Computed values

YB(100) surface (#63), 5.3 Å film by HSE06 -> calculated band gap 0.00 eV
RuCoNiAl, film with its surfaces parallel to the (100) planes, about 7 Å thick by HSE06 -> electronic DOS in a window of about ±0.2 eV centered on the Fermi energy 0.235 states/eV per atom, near-E_F spin polarization 8.08 %, largest atomic spin magnetic moment 1.999 μB
Mn2NiAl3 (P4/mmm), (110) surface, 7.8 Å film by HSE06 -> electronic DOS in a window of about ±0.2 eV centered on the Fermi energy 0.339 states/eV per atom, near-E_F spin polarization -41.04 %, largest atomic spin magnetic moment 4.126 μB
rock-salt RbBr (Fm-3m), I substituting for Br, 1 in 16 by r2SCAN -> cell length a 6.961 angstrom, mean distance between the dopant and its 6 nearest neighbours 3.578 angstrom, change in average atomic volume 1.420 %
CdIn₂SiAs₄ (#121) by r2SCAN -> C33 85.11 GPa, C44 42.78 GPa, ν (Hill average) 0.285, v_L (polycrystal) 4.440 km/s, S-wave velocity of the polycrystalline material 2.436 km/s, elastic Debye temperature θ_D 272.3 K
WMoS₄ (#35), 2D form, 4 layers by HSE06+D3(BJ) -> E_vac − E_CBM 4.08 eV
CoNi3 (Imm2), (100) surface, 3.7 Å film by PBEsol -> average nearest-neighbor distance 2.301 angstrom, film thickness measured between the outermost atomic centers 2.285 angstrom, minimum atomic pair distance r_min 2.194 angstrom
Ba₆IrPt₂ (#148), La atom occupying a Ba lattice site, 1 in 24 by MS-PBEl -> electronic DOS in a window of about ±0.4 eV centered on the Fermi energy 0.658 states/eV per atom
Hf₂Ta₃VC₆(100) surface (#12), 4.7 Å film by HSE12s -> calculated band gap 0.00 eV
Si₇C₃Ge₄ (#1) by HISS -> electronic DOS in a window of about ±0.4 eV centered on the Fermi energy 0.026 states/eV per atom
Ti₂PtSi₂(100) surface (#127), 12.4 Å film by WC -> electronic DOS in a window of about ±0.2 eV centered on the Fermi energy 0.762 states/eV per atom
Al₂Cu, film with its surfaces parallel to the (010) planes, about 8 Å thick ({110} on the underlying cubic axes), with Ni for the outermost Cu by HSE06 -> calculated band gap 0.00 eV
Ba₄Sr₃Ca₂(010) surface (#12), 10.0 Å film by r2SCAN -> average nearest-neighbor distance 4.045 angstrom, film thickness measured between the outermost atomic centers 6.956 angstrom, minimum atomic pair distance r_min 3.924 angstrom
HfNb₂AlC₂ (#194) by r2SCAN -> electronic DOS in a window of about ±0.4 eV centered on the Fermi energy 0.289 states/eV per atom
VPd₂Au (#160) by PBEsol -> bulk modulus 194 GPa
SrHfO₃ (#167), neutral Sr antisite on the Hf site, 40-atom cell, from the pure elements by r2SCAN+D3(BJ) -> formation enthalpy 9.61 eV